Calculated properties

[LDA] Ti2ZnGa [I4/mmm], lattice parameters set to Ti2ZnSn values: N(E) within ~0.2 eV of E_F = 0.976 states/eV per atom, average Fermi velocity = 3.371 10⁵ m/s
[PBEsol] La4Sc [R-3m], at 1.5 GPa: N(E) within ~0.2 eV of E_F = 1.654 states/eV per atom
[HSE06] AlNiCu4 [P4/mmm]: N(E) within ~0.2 eV of E_F = 0.270 states/eV per atom
[PBEsol] Sc2Ru3Ni [R-3m]: N(E) within ~0.2 eV of E_F = 0.689 states/eV per atom, polycrystalline shear modulus in the Voigt-Reuss-Hill approximation = 70.04 GPa, VRH Young's modulus = 187.8 GPa, elastic constant C11 = 313.2 GPa, elastic constant C12 = 194.2 GPa, elastic constant C13 = 113.2 GPa